Calculations on Ce substituting for Gd in GdCuO2 in P63/mmc (1 in 8) with r2SCAN meta-GGA yield a theoretical widest gap near the Fermi level of 2.378 eV.